MACE-MPA-0 (machine-learned potential) run on HfTi3N2 [Imma] (remark: without LO-TO splitting) finished: maximum zone-center phonon frequency (no LO-TO splitting) = 600 cm⁻¹
rev-vdW-DF2 run on monoclinic LiTeO3F [C2/m, No. 12] finished: theoretical band gap Eg = 2.3 eV
PBEsol run on HgGa2SnAs4 [I-42m] (remark: doubtful) finished: κ_lat ⊥ c at 300 K = 5.145 W/m·K
HSE06 run on cubic CmPd2 [Fd-3m, No. 227] (remark: not the ground state) finished: magnetic moment = 2.4 μ_B/atom
PBEsol run on In2CuAg [Pm] (remark: doubtful) finished: ⟨vF⟩ = 10.29 10⁵ m/s
LDA run on trigonal Li6PN [P-3m1, No. 164], 2 + 2 superlattice finished: electron effective mass = 0.30 m₀
PBEsol run on scheelite-type BaMoO4 [I4_1/a, No. 88] finished: theoretical band gap Eg = 4.0 eV; vs observed: optical gap 4.3 eV (scheelite, powder, solid-state synthesis at 900 C, crystallite size 154 nm, UV-Vis absorption)
SevenNet-l3i5 (machine-learned potential) run on rhombohedral KZn2BO3Cl2 [R32, No. 155], -0.75% biaxial strain in the (0001) plane (remark: without LO-TO splitting) finished: maximum zone-center phonon frequency (no LO-TO splitting) = 1223 cm⁻¹
rMS-RPBEl run on orthorhombic Ga6AsSb5 [Pmm2, No. 25] finished: cell volume per atom = 29 A^3/atom
vdW-DF run on orthorhombic TaV2Si6 [C222, No. 21] finished: DOS within ~0.2 eV of EF = 0.503 states/eV per atom
LDA (VWN) run on tetragonal Tl2SeI4 [I4/mmm, No. 139] finished: hole eff. mass (directional harmonic avg.) = 0.821 m₀
HSE06 run on cubic CaLiYIn [F-43m, No. 216] finished: formation energy from the elements = -0.4 eV atom⁻¹
PBEsol run on Gd2La2ON3 [Pm] finished: bulk elastic modulus = 146 GPa
PBEsol run on rhombohedral VMoF6 [R-3, No. 148], +2.25% uniaxial strain along [11-20] finished: lowest q = 0 optical phonon frequency ν_opt (minus sign if imaginary) = 97.82 cm⁻¹
TASK run on rhombohedral AuRhS2 [R-3m, No. 166] finished: theoretical band gap Eg = 1.1 eV
LDA run on MoNb2CN2 [I4/mmm] finished: DOS within ~0.2 eV of EF = 0.560 states/eV per atom
r2SCAN run on monoclinic HgAlTlSnBr4 [Cm, No. 8] finished: cell volume per atom = 32 A^3/atom
SCAN run on orthorhombic Ga2Al2N3Sb [Cmm2, No. 35] (remark: doubtful: it includes the strain energy of another functional's geometry) finished: formation energy from the elements = -0.3 eV atom⁻¹
HSE06 run on CoAl7 [P2/m], on the lattice of AgAl7 finished: theoretical band gap Eg = 0.0 eV
PBEsol run on defect chalcopyrite CoGa2S4 finished: formation energy from the elements = -0.5 eV atom⁻¹
PET-OMat-S (machine-learned potential) run on tetragonal PdAu2Zn [P4mm, No. 99] (remark: without LO-TO splitting) finished: maximum zone-center phonon frequency (no LO-TO splitting) = 188 cm⁻¹
PET-OMat-S (machine-learned potential) run on tetragonal CaPdAuGa2 [I-4m2, No. 119] finished: formation energy from the elements = -0.6 eV atom⁻¹
HSE06 run on monoclinic SrV2O6 [C2/m, No. 12] finished: bulk elastic modulus = 42 GPa
HSE06 run on rhombohedral Mg2CdZn2S5 [R3m, No. 160] finished: electron effective mass = 0.22 m₀